Computed values

amorphous InGaZnO4, O atom (bonded to 2 In and 2 Zn; 2.95 Å from the defect) at interstitial H (charge -1; as a hydroxyl; nearest metals Zn at 2.4 Å, Ga at 2.4 Å, Zn at 2.7 Å, In at 3.1 Å and In at 3.3 Å) / LAK on r²SCAN geometries (remark: such values missed their lab check; a learned potential made the glass; metals trap two of the electrons, and in HSE06 such forms are almost never as stable as charge +1; includes a lasting rearrangement of the glass) / ¹⁷O quadrupole coupling constant (C_Q) -2.65 MHz